Calculated properties

r2SCAN gives Pd5AgAs (space group P4/mmm) a states at the Fermi level per eV per atom of its element (Pd 4d) of 0.27, a states at the Fermi level per eV per atom of its element (Ag 4d) of 0.14, a states at the Fermi level per eV per atom of its element (As 4s) of 0.085 and a states at the Fermi level per eV per atom of its element (As 4p) of 0.41. r2SCAN predicts that orthorhombic LaMn₂SiC (space group Cmcm) has a states at the Fermi level per eV per atom of its element (La 5d) of 0.31, a states at the Fermi level per eV per atom of its element (La 4f) of 0.055, a states at the Fermi level per eV per atom of its element (Mn 3d) of 0.55, a states at the Fermi level per eV per atom of its element (Si 3p) of 0.20 and a states at the Fermi level per eV per atom of its element (C 2p) of 0.20.